HSE06 gives the (001) surface of Pd6CuGa5 (P2/m) (12.3 Å film) a work function of 4.73 eV.
HSE06 gives MoVTa (100) (No. 129) (6.2 Å slab) a work function of 3.81 eV.
r²SCAN+rVV10 gives Al₂MnV (110) (No. 216) (4.1 Å slab) (remark: doubtful) a work function of 4.34 eV.
HISS gives the (11-20) surface of TaNbInC (P-6m2) (4.7 Å film) a work function of 3.84 eV.
r2SCAN predicts that Al₅Mn₂V (100) (No. 139) (5.7 Å slab) (remark: doubtful) has a work function of 4.54 eV.
r2SCAN gives Ru₃VGe₂ (101) (No. 123) (11.3 Å slab) a work function of 4.50 eV.
HSE06 predicts that the (10-10) surface of MgLa3Zn4 (R-3m) (7.3 Å film) has a work function of 3.02 eV.
mBEEF predicts that FeMnGe (010) (No. 59) (5.7 Å slab) has a work function of 4.51 eV.